Simulation summary

Within PBE, Ba2NbSnO6 (P4/mmm) (+0.8% biaxial strain in the (110) plane) (remark: doubtful) is found to have a density of states within about 0.2 eV of the Fermi level of 0.120 states/eV per atom.
WSiC2 (R3m) was studied in optB88-vdW, where its density of states within about 0.2 eV of the Fermi level equals 0.392 states/eV per atom and its mean Fermi velocity equals 3.395 10⁵ m/s.
Within LDA, zinc-blende NbN (F-43m) is found to have a density of states within about 0.2 eV of the Fermi level of 0.648 states/eV per atom, a mean Fermi velocity of 3.848 10⁵ m/s and an energy relative to the wurtzite structure of 44.66 meV/atom.
rhombohedral Al4Ni3Co (R-3m) (under biaxial strain of -1.5% in the (0001) plane) was studied in PBEsol, where its density of states within about 0.2 eV of the Fermi level equals 0.466 states/eV per atom, its energy relative to the unstrained cell equals 6.656 meV/atom and its mean in-plane stress, positive in tension equals -6.212 GPa.
Within r²SCAN, cubic MgCNi3 (Pm-3m) is found to have a density of states within about 0.2 eV of the Fermi level of 0.843 states/eV per atom.
monoclinic PdPtGeSi (P21) was studied in r²SCAN, where its density of states within about 0.2 eV of the Fermi level equals 0.249 states/eV per atom.
Within LDA, orthorhombic ordered Zr0.5Ti0.5Si2 (Amm2) (under biaxial strain of -1.2% in the (001) plane) is found to have a density of states within about 0.2 eV of the Fermi level of 0.224 states/eV per atom.
orthorhombic Zr2NbScH6 (Amm2) (P = 1.5 GPa) was studied in PBE, where its density of states within about 0.2 eV of the Fermi level equals 0.563 states/eV per atom.